r2SCAN-D4//ωB97X-D3(BJ) predicts that the gas-phase ion-pair formation e⁻ + Ir(C5Me5)(C2H4)2 → Ir(C2H4)2⁻ + C5Me5⁺ + e⁻ (remark: not checked against measurements) has a thermodynamic energy threshold E_thr at 0 K of 9.41 eV.